Calculated properties

When Ba2Mg3AlGe4 [P-4m2] is calculated with DFT (r2SCAN), the states at the Fermi level is 0.17 per eV per atom.
When Sr3ZnCoO6 (strontium zinc cobalt oxide) [No. 2] is calculated with r2SCAN+U, the electron mass (at 16° from [110]) is 6.8 m_e and the electron mass (at 3° from [1−10]) is 28 m_e.
When K3CuCd2F9 (potassium copper cadmium fluoride) [No. 12] is calculated with DFT (r2SCAN), the energy of formation is -2.58 eV per atom.
We ran DFT (r2SCAN) on Ca2PdCu3Sb4 (calcium palladium copper antimonide) [No. 115] and found that its nearest neighbours (Cu–Sb) is 2.51 Å, its nearest neighbours (Pd–Sb) is 2.67 Å and its nearest neighbours (Ca–Sb) is 3.34 Å.